Computed values

amorphous In-Zn oxide (In:Zn = 1:1), O atom (bonded to 4 Zn at 1.91 to 2.03 Å), defect-free, quenched sample 1 | LAK on r²SCAN geometries (remark: such values missed their lab check; a learned potential made the glass) | quadrupole coupling C_Q of ¹⁷O 1.11 MHz
amorphous In-Ga-Zn oxide (In:Ga:Zn = 4:1:1), O atom (bonded to 4 In; 2.92 Å from the defect) at interstitial H (charge -1; as a hydroxyl; nearest metals In at 2.4 Å, Zn at 2.5 Å, In at 2.5 Å, In at 2.8 Å and In at 2.9 Å) | LAK on r²SCAN geometries (remark: such values missed their lab check; a learned potential made the glass; metals trap two of the electrons, and in HSE06 such forms are almost never as stable as charge +1; includes a lasting rearrangement of the glass) | quadrupole coupling C_Q of ¹⁷O -2.24 MHz
amorphous SiO2 with 4.1 OH per nm², reaction BuCCH → C6H10(HO)* (in which the surface's Si-O bond parts, with what it took from the surface in brackets; BuCCH = 1-hexyne), 1.45 nm² cell, gas at 10 Pa | transition-state theory on rev-vdW-DF2//r²SCAN+rVV10 (remark: this method missed its lab check on sticking probabilities; one patch of a glass that a learned potential made; the slab has a lower form; with estimated vibrations) | log10 of the net rate per site in s⁻¹, ignoring competing reactions (150 °C) -17.7 | log10 of the net rate per site in s⁻¹, ignoring competing reactions (250 °C) -14.6 | log10 of the net rate per site in s⁻¹, ignoring competing reactions (350 °C) -12.5 | log10 of the net rate per site in s⁻¹, ignoring competing reactions (450 °C) -11.0
the reaction 34 TiAl(s) + Ti(C6H6)2(g) → 17 TiAl2(s) + 6 TiH2(s) + 12 TiC(s) | rev-vdW-DF2 (remark: this method missed its lab check, putting depositions too far uphill) | electronic reaction energy -26.85 eV | reaction free energy with each gas at 1 bar (200 °C) -25.67 eV | reaction free energy with each gas at 1 bar (300 °C) -25.19 eV | reaction free energy with each gas at 1 bar (400 °C) -24.73 eV
gaseous Pd(OH)2, name: dihydroxopalladium | CCSD(T)//ωB97X-D3(BJ) (remark: not checked against measurements) | vertical ionization energy 10.06 eV | adiabatic ionization energy 9.84 eV | vertical electron affinity 2.45 eV | adiabatic electron affinity 2.63 eV | anion vertical detachment energy 2.79 eV
clean (110) surface of NiAl, C atom (bonded to 2 H, C and Ga; C-C 1.52 Å, C-Ga 2.10 Å; one of 2 alike) of intact adsorbed GaEt3, coverage 1.08 per nm² | PBEsol ΔSCF on r²SCAN+rVV10 geometries (remark: not checked against measurements; at best metastable, as a reacted form is lower) | core-level C 1s binding-energy shift (relative to C bonded to 2 H, C and Ga in gaseous GaEt3, after adding the adsorbate-free surface's work function) -1.34 eV
Ag interstitial in hydrogenated amorphous silicon (a-Si:H, 10 at.% H), charge 0, mean over cells' lowest sites | r²SCAN+rVV10 on r²SCAN geometries (remark: not checked against measurements; a learned potential made the glass; charge or spin leaves the guest in some cells; the glass settled further in some cells) | solution energy (against bulk Ag) 0.48 eV | solution energy (against a free Ag atom) -2.69 eV
a free-standing (001) film of 12 cation layers cut from polar orthorhombic (Pca21) Hf0.5Zr0.5O2, polar axis c, Hf and Zr in alternate planes, with 1 × (OH⁻ added on the positive face and H⁺ added on the negative face) per 26 Å² cell | r²SCAN+rVV10 (remark: not checked against measurements) | surface energy (mean of both faces, relative to the crystal and free H2O at 0 K) 1.48 J/m2 | energy relative to the bulk monoclinic (P21/c) phase and free H2O at 0 K 242.8 meV per cation | energy of the crystal that it was cut from relative to the bulk monoclinic (P21/c) phase 39.3 meV per cation
isolated system of one neutral titanium atom and one neutral bismuth atom, lowest electronic state found, relative to the separate atoms | scalar-relativistic CCSD(T) (remark: not checked against measurements; lacks spin-orbit coupling, which matters here) | interaction energy (1.1 Å apart) 135.9 eV | interaction energy (1.2 Å apart) 92.39 eV | interaction energy (1.3 Å apart) 62.15 eV | interaction energy (1.4 Å apart) 41.84 eV | interaction energy (1.5 Å apart) 28.31 eV | interaction energy (1.6 Å apart) 18.88 eV
Si, point defect Rh_i, charge 0, spin 1/2, about C2v symmetry, nucleus: Si with 4 Si at 2.36 to 2.39 Å and 1 Rh at 2.73 Å, 2.73 Å from the atom with the most spin, mean of 4 alike | HSE06 (remark: sensitive to the k-mesh; rough, as it's sensitive to the k-mesh; the isotropic part lacks core polarization) | principal ²⁹Si hyperfine value (smallest in size) -8.32 MHz | principal ²⁹Si hyperfine value (middle in size) -9.01 MHz | principal ²⁹Si hyperfine value (largest in size) -15.5 MHz
single argon atom on a suspended graphene membrane with one six-membered ring removed and the 6 pore-rim atoms replaced by oxygen, at the transition state for passing through | r²SCAN+rVV10 | harmonic wavenumber of the guest with the sheet held still (highest mode) 179 cm-1 | harmonic wavenumber of the guest with the sheet held still (2nd highest mode) 165 cm-1
gas-phase dissociative electron attachment e⁻ + iPrOH → OiPr⁻ + H, parent molecule: isopropanol | ωB97M-V//ωB97X-D3(BJ) (remark: not checked against measurements) | thermochemical threshold energy at 0 K 2.70 eV
monoclinic (P21/c) Hf0.5Zr0.5O2 with Ba on 3.12% of the cation sites and compensating vacancies on 1.56% of the O sites, clamped to the polar phase's (001) plane at 0% biaxial strain, in its own lowest orientation, one quasi-random Zr16Hf15BaO63 cell | PBEsol (remark: not checked against measurements) | shortest edge of the pseudocubic cell 5.037 Å | middle edge of the pseudocubic cell 5.262 Å | longest edge of the pseudocubic cell 5.282 Å
amorphous In-Ga-Zn oxide (In:Ga:Zn = 1:3:6), O atom (bonded to 1 Ga and 3 Zn; 3.34 Å from the defect) at interstitial H (charge -1; as a hydroxyl; nearest metals Zn at 2.4 Å, Zn at 2.4 Å, Zn at 2.6 Å, Zn at 2.7 Å and In at 2.7 Å) | r2SCAN (remark: such values missed their lab check; a learned potential made the glass; it may ionize in a larger cell; metals trap two of the electrons, and in HSE06 such forms are almost never as stable as charge +1) | quadrupole coupling C_Q of ¹⁷O -1.61 MHz | field-gradient asymmetry η 0.21
amorphous In-Ga oxide (In:Ga = 1:5), metal with a share of the trapped electrons at an O vacancy holding one H (charge -1; with two electrons trapped on metals) | LAK ΔSCF on r²SCAN geometries (remark: not checked against measurements; a learned potential made the glass; some sites include a lasting rearrangement of the glass; most sites are probably less stable than at charge +1) | scatter (1σ) of the core-level Ga 2p binding-energy shift (over 7 sites where that is Ga) 0.18 eV
Ir(111), with a quarter layer of O in fcc hollows (2×2), F atom (bonded to Ir of the surface) of reacted CF2 (split into CF (on Ir and O) and F (on Ir)), coverage 0.98 per nm² | r²SCAN+rVV10 (remark: other products may be lower) | bond length F-Ir (to the surface) 1.95 Å | height above the adsorbate-free surface's top heavy atom 0.7 Å
Mo(cyclo[CCHCHCHCH])Cp adsorbed on Mo(111) | RPBE//rev-vdW-DF2 (remark: the same calculation in rev-vdW-DF2 missed its lab check) | formation energy (against Mo(s), CH4(g) and H2(g)) 11.29 eV
gaseous SiMeCl3⁻, doublet, anion of: trichloro(methyl)silane | ωB97X-D3(BJ) | largest Cl-Si-Cl angle 157 degrees
baddeleyite-type HfO2, point defect C_i, net spin 0 μB at charge +4 and 1 μB at charge +3, in a metastable form at charge +4 | HSE06 (remark: one charge is never the lowest (negative U); other motions may carry the capture; such barriers missed their lab check, and real ones can be far lower) | Marcus capture barrier (electron capture at charge +4) 0.13 eV
gas-phase reaction SiBr2(CH3)2 → SiBr(CH2)(CH3) + HBr | ωB97M-V//PBE0-D3(BJ) (remark: this method missed its lab check on main-group barriers; the saddle lies below the separated products) | activation enthalpy at 298 K (one step) 316.4 kJ/mol
cubic RuAl (Pm-3m), point defect B_i | r2SCAN (remark: not checked against measurements) | formation energy relative to that of B's most stable site (extreme Ru-rich limit, where a native defect costs no energy) 0.24 eV | formation energy relative to that of B's most stable site (extreme Al-rich limit, where a native defect costs no energy) 0.00 eV | formation energy relative to that of B's most stable site (chemical potentials midway between their two extremes) 0.00 eV
HfHCl(ads) → HfCl(ads) + H(ads) on HfN(100) with mixed Hf/N termination | harmonic transition-state theory on rev-vdW-DF2 (remark: this method missed its lab check on barriers; the program warned about an electronic state) | log10 of the backward rate constant in s⁻¹ (300 °C, per site at unit coverages) 9.7
gaseous (CF3)2CHOH, name: hexafluoroisopropanol | B2GP-PLYP-D3(BJ)//ωB97X-D3(BJ) | vertical ionization energy 12.40 eV | adiabatic ionization energy 11.40 eV
cubic Al (Fm-3m), in compression along [111], other stresses relaxed | r2SCAN | volume change (at 12% compressive strain) -1.7 %
first TS on the Si-N cleavage pathway for HF2⁻ attack on the silicon nitride model cluster Si(NH2)2(OH)-NHSiH3 (solvent: water), 3 further explicit waters, etchant at 1 mol/L, associative path; at this point: Si-F forms | B3LYP-D4/C-PCM | Si-N distance (bond to the leaving group) 1.703 Å | magnitude of the imaginary frequency 124 cm-1 | Si-F distance (forming bond) 2.472 Å | angle between the forming bond and the bond to the leaving group 79 degrees
HfCl3(OSiH3) → HfCl3 + SiH3O (gas phase) | PBE0-D3(BJ)//ωB97X-D3(BJ) (remark: not checked against measurements) | bond dissociation energy at 0 K 5.93 eV
a shorted capacitor of wurtzite GaN (0001) between Ti(0001) electrodes, 8 cation planes thick, hcp Ti strained to fit the film, single domain | r²SCAN+rVV10 (remark: not checked against measurements; an electrode reconstructed; an interface reacted; carriers spilled into the film in r2SCAN+rVV10, so barriers and fields reflect a pinned band edge, not the interface) | out-of-plane electric field in the film (negative if it opposes the polarization) 7.2 MV/cm
bare TiN(100) slab, MoCl5 adsorbed on a full inhibitor layer of butanal (bound by butanal → C4H7O* + ½ H2; 5.6 per nm²), less one molecule per cell,, 1.78 nm² cell, gas at 10 Pa | transition-state theory on rev-vdW-DF2//r²SCAN+rVV10 (remark: not checked against measurements; its electronic state is in doubt; the adsorbed precursor is ionized, so this holds only at about one per cell; with estimated vibrations) | log10 of the equilibrium fractional coverage by the intact molecule, ignoring reactions (400 °C) -3.9
Zr (P63/mmc), Ni migration by the vacancy mechanism, on Zr's site, paired with a vacancy of Zr | r2SCAN | magnetic moment of Ni (in the lowest state) 0.07 μB | relaxation volume (in the lowest state) -23.1 Å³ | shortest Ni-Zr distance (in the lowest state) 2.73 Å
polar orthorhombic (Pca21) HfO2 with Gd on 12.5% of the cation sites, Ti on 6.25% of the cation sites and compensating vacancies on 3.12% of the O sites, stress-free, one quasi-random Hf26Gd4Ti2O62 cell | PBEsol (remark: not checked against measurements; the polar phase is strongly distorted) | Hill bulk modulus 207 GPa | Hill shear modulus 90 GPa
polar orthorhombic (space group No. 29) HfO2 with Si on 3.12% of cation sites and uncompensated V_O on 3.12% of the O sublattice, stress-free, one quasi-random Hf31SiO62 cell, uniform polarization reversal with oxygen crossing the cation planes, through Pbcm | HSE06 on r²SCAN+rVV10 geometries | calculated band gap (at the transition state) 2.15 eV
gas-phase dissociation Mg(vinyl)2⁺ → Mg(vinyl)⁺ + C2H3 | ωB97M-V//ωB97X-D3(BJ) (remark: not checked against measurements) | dissociation energy at 0 K 1.32 eV